With HSE06 with spin–orbit coupling, we obtain for holes in the valence band of hexagonal MoSeS [P$\bar{6}$m2] a peak thermoelectric power factor per relaxation time at 300 K of 7.5 ×10¹⁰ W/(m K² s), a peak thermoelectric power factor per relaxation time at 600 K of 17 ×10¹⁰ W/(m K² s) and a peak thermoelectric power factor per relaxation time at 900 K of 30 ×10¹⁰ W/(m K² s).
Calculations on holes in Li2PO2N [Cmc21] with r2SCAN with spin–orbit coupling (remark: The holes are so heavy that they may hop rather than move in bands, which the calculation assumes) yield a peak thermoelectric power factor per relaxation time at 300 K of 14 ×10¹⁰ W/(m K² s), a peak thermoelectric power factor per relaxation time at 600 K of 18 ×10¹⁰ W/(m K² s) and a peak thermoelectric power factor per relaxation time at 900 K of 19 ×10¹⁰ W/(m K² s).